First-principles data

compound	space group	system	method	volume [Å³ per atom]
PtNi3	C2/m	-	MEAM (force field)	12
Co<sub>9</sub>Ta<sub>2</sub>Ti	#123	at 5 GPa	DFT (PBEsol)	11